Simulation summary

GdNbSe4 in C2/c, #15
functional: SevenNet-l3i5 (machine-learned potential)
GH: 18.18 GPa
Young's modulus E in the Hill approximation: 49.31 GPa
Poisson's ratio (Voigt–Reuss–Hill average): 0.356
longitudinal acoustic velocity (polycrystalline average): 3.647 km/s
isotropic aggregate VS: 1.725 km/s
θD from the mean sound velocity: 196.0 K

Pt7Ti in I4/mmm, #139
functional: PET-OMat-S (machine-learned potential)
GH: 70.26 GPa
Young's modulus E in the Hill approximation: 191.5 GPa
C11: 290.3 GPa
C12: 205.4 GPa
C13: 201.7 GPa
C33: 294.6 GPa

InIr7 in Fm-3m, #225
functional: SevenNet-0 (machine-learned potential)
heat of formation: 0.02 eV per atom

GeMg2O4 in I-42d, #122, -1.5% biaxial strain in the (001) plane
functional: HSE06+BSE
BSE refractive index at 589 nm: 1.782
experiment: unstrained GeMg2O4 (spinel, Fd-3m): refractive index = 1.768 (at 589 nm)

HfTaSnTe6 in P3m1, -1.5% uniaxial strain along [1-100]
functional: rev-vdW-DF2
DOS within ~0.2 eV of EF: 0.610 states/eV per atom
ΔE vs. the undeformed cell: 1.203 meV atom⁻¹
applied uniaxial stress (σ > 0 for tension): -0.813 GPa

CLu2S in R-3m, #166, on the lattice of Y2CS
functional: r²SCAN-L
calculated lowest direct bandgap: 0.607 eV

PuSb in P4/mmm, #123
functional: PET-OMat-S (machine-learned potential)
remark: without LO-TO splitting
ω_max(Γ): 130 cm⁻¹

Ag7Cu in Fmmm, #69
functional: DFT (PBEsol)
θD from the mean sound velocity: 233.6 K

Fe3Al in I4/mmm, no spin
functional: LDA (VWN)
DOS within ~0.2 eV of EF: 2.139 states/eV per atom

Hf6MnAs2 in P-62m
functional: hybrid DFT (HSE06)
remark: doubtful
total magnetic moment per atom: 0.35 Bohr magnetons per atom

ZnRhTe in F-43m
functional: WC
average volume per atom: 19.0 Å3/atom

Ir3Pt2Al5 in P4/mmm, +2% biaxial strain in the (001) plane, other dimensions held
functional: vdW-DF-C09
DOS within ~0.2 eV of EF: 0.265 states/eV per atom